DFT-r2SCAN predicts that ZrNb2N3 (Immm, No. 71) (+1% biaxial strain in the (001) plane) has a near-Fermi-level density of states (DOS, window half-width ≈ 0.2 eV) of 0.344 states/eV per atom, a strain-induced change in total energy of 3.449 meV atom⁻¹ and a direction-averaged in-plane stress σip (positive for tension) of 4.976 GPa.
DFT-PBEsol gives orthorhombic platinum silicide (+0.5% uniaxial strain along [100]) a near-Fermi-level density of states (DOS, window half-width ≈ 0.2 eV) of 0.234 states/eV per atom, a strain-induced change in total energy of 0.247 meV atom⁻¹ and a uniaxial stress (tension positive) of 1.080 GPa.
DFT-PBE predicts that vanadium disilicide (VSi2) (I4/mmm, No. 139) has a near-Fermi-level density of states (DOS, window half-width ≈ 0.2 eV) of 0.414 states/eV per atom.
LAK gives 211 MAX phase vanadium aluminum carbide a near-Fermi-level density of states (DOS, window half-width ≈ 0.2 eV) of 0.526 states/eV per atom.
PBE+D3 gives BaSnO2S (P4/mmm, No. 123) (at 2 GPa) (remark: doubtful) a near-Fermi-level density of states (DOS, window half-width ≈ 0.2 eV) of 0.083 states/eV per atom.
DFT-PBE predicts that Mn3Ir (P63/mmc) has a near-Fermi-level density of states (DOS, window half-width ≈ 0.2 eV) of 1.108 states/eV per atom.
DFT (LDA) predicts that CaCdO2 (P4/mmm, No. 123) has a near-Fermi-level density of states (DOS, window half-width ≈ 0.2 eV) of 0.099 states/eV per atom.
revPBE gives fluorite-type cobalt disilicide (-2.25% biaxial strain in the (110) plane) a near-Fermi-level density of states (DOS, window half-width ≈ 0.2 eV) of 0.352 states/eV per atom, a mean Fermi velocity ⟨vF⟩ of 7.187 10⁵ m/s, a strain-induced change in total energy of 13.70 meV atom⁻¹ and a direction-averaged in-plane stress σip (positive for tension) of -7.704 GPa.